DFT results

DFT-PBEsol gives tetragonal Be2SnSiP4 (I-4, #82) a mean atomic volume of 17.9 Å³ per atom.
mBEEF gives rhombohedral SrPb3S4 (R-3m, #166) (+1% strain applied along the [1-100] axis) a mean atomic volume of 27.3 Å³ per atom.
DFT-HSE06 predicts that tetragonal Ta2CrIr (P4/mmm, #123) (under 8 GPa) has a mean atomic volume of 14.8 Å³ per atom.
DFT-r2SCAN gives trigonal Pb4SSeTe2 (P3m1, #156) a mean atomic volume of 39.0 Å³ per atom.
r2SCAN+SOC predicts that tetragonal Lu3Ru2In (P4/mmm, #123) has a mean atomic volume of 20.3 Å³ per atom.
DFT-PBEsol predicts that orthorhombic V5Ga (Cmmm, #65) has a mean atomic volume of 13.1 Å³ per atom.
DFT-r2SCAN gives rhombohedral FeMnO3 (R-3, #148) a mean atomic volume of 9.8 Å³ per atom.
PET-OMat-S (machine-learned potential) gives Mo4CuPt3 (Amm2) a mean atomic volume of 15.0 Å³ per atom.